Calculated properties

With rev-vdW-DF2, we obtain for H2 on O/Mo(110) at an O precoverage of 10.7 atoms/nm² (1.12 nm² cell) (remark: this method missed its lab check on clean surfaces; it may split as it lands; the layer has a lower arrangement that the search missed) a ΔE_ads relative to the clean surface (positive = weaker adsorption) of 0.14 eV.
With r²SCAN+rVV10//rev-vdW-DF2, we obtain for Al(CH3)3 adsorbed on Rh(111) precovered with 7.0 CH3 per nm² (1.01 nm² cell) (remark: the same calculation in rev-vdW-DF2 missed its lab check on clean surfaces; the slab's lower magnetic state isn't used; it binds differently on the clean surface) a ΔE_ads relative to the clean surface (positive = weaker adsorption) of 2.15 eV.
With optB88-vdW//rev-vdW-DF2, we obtain for RuCl2(CO)3 adsorbed on Ru(0001) precovered with 9.8 H per nm² (1.02 nm² cell) (remark: the same calculation in rev-vdW-DF2 missed its lab check on clean surfaces; an adsorbed state may be short-lived; it may split as it lands) a ΔE_ads relative to the clean surface (positive = weaker adsorption) of 1.18 eV.
With r²SCAN+rVV10//rev-vdW-DF2, we obtain for SiH2Cl2 adsorbed on Ni-terminated δ-Ni2Si(100) (axes b < a < c) precovered with 2.9 CH2CHCH2 per nm² (1.05 nm² cell) (remark: the same calculation in rev-vdW-DF2 missed its lab check on clean surfaces; the layer rearranges into a higher form than its reference, and a lower one may exist; it may split as it lands) a ΔE_ads relative to the clean surface (positive = weaker adsorption) of 0.59 eV.
With optB88-vdW//rev-vdW-DF2, we obtain for HI on the Al-terminated CuAl2(001) slab (θ phase, initial F adatom density 10.9 per nm²) (1.46 nm² cell) (remark: the same calculation in rev-vdW-DF2 missed its lab check on clean surfaces; the surface itself rearranges; the layer rearranges into a lower form than its reference; an adsorbed state may be short-lived; the search may have missed a lower arrangement of the layer; may include a further rebuilding of the surface) a ΔE_ads relative to the clean surface (positive = weaker adsorption) of 0.35 eV.
With optB88-vdW//rev-vdW-DF2, we obtain for Ru(tmm)(CO)3 adsorbed on Al-terminated RuAl(100) precovered with 14.9 Al per nm² (1.61 nm² cell, tmm: trimethylenemethane) (remark: the same calculation in rev-vdW-DF2 missed its lab check on clean surfaces; the surface itself rearranges; an adsorbed state may be short-lived; the layer is metastable; it binds differently on the clean surface) a ΔE_ads relative to the clean surface (positive = weaker adsorption) of -0.25 eV.
Calculations on Al(CH3CH(CH2)CH3)3 adsorbed on Al/Ni-terminated NiAl(110) precovered with 7.3 CO per nm² (1.64 nm² cell) with RPBE//rev-vdW-DF2 (remark: the same calculation in rev-vdW-DF2 missed its lab check on clean surfaces; it may split as it lands; an adsorbed state may be short-lived; it binds differently on the clean surface) yield a ΔE_ads relative to the clean surface (positive = weaker adsorption) of 0.45 eV.
Calculations on Ir(EtCp)(cod) adsorbed on Ir(111) precovered with 1.2 (EtCp) per nm² (1.61 nm² cell, cod: 1,5-cyclooctadiene) with r²SCAN+rVV10//rev-vdW-DF2 (remark: the same calculation in rev-vdW-DF2 missed its lab check on clean surfaces; it binds differently on the clean surface) yield a ΔE_ads relative to the clean surface (positive = weaker adsorption) of 0.03 eV.
With optB88-vdW//rev-vdW-DF2, we obtain for Ti(cyclo[CCHCHCHCHCH])(C6H6) adsorbed on Si-terminated C54-TiSi2(111) precovered with 15.4 Si per nm² (1.82 nm² cell) (remark: the same calculation in rev-vdW-DF2 missed its lab check on clean surfaces; the surface itself rearranges; the layer rearranges into a lower form than its reference; the layer is metastable; it binds differently on the clean surface) a ΔE_ads relative to the clean surface (positive = weaker adsorption) of -1.07 eV.
Calculations on SiHI2 adsorbed on the Si-terminated NbSi2(10-12) surface pre-covered by 6.5 Br nm⁻² (1.53 nm² cell) with rev-vdW-DF2 (remark: this method missed its lab check on clean surfaces; the surface itself rearranges; the layer rearranges into a higher form than its reference, and a lower one may exist; an adsorbed state may be short-lived) yield a ΔE_ads relative to the clean surface (positive = weaker adsorption) of 1.24 eV.
Calculations on atomic Cl adsorbed on Ni/Si-terminated NiSi(111) precovered with 1.9 (Cp) per nm² (1.54 nm² cell) with RPBE//rev-vdW-DF2 (remark: the same calculation in rev-vdW-DF2 missed its lab check on clean surfaces; the clean surface's cell may differ in width) yield a ΔE_ads relative to the clean surface (positive = weaker adsorption) of -0.09 eV.
Calculations on Si3H8 adsorbed on Ru/Si-terminated CsCl-type RuSi(110) precovered with 1.2 dmbd per nm² (1.7 nm² cell, dmbd: 2,3-dimethylbutadiene) with rev-vdW-DF2 (remark: this method missed its lab check on clean surfaces; an adsorbate has partly split; it may split as it lands; the clean surface's cell may differ in width) yield a ΔE_ads relative to the clean surface (positive = weaker adsorption) of 0.17 eV.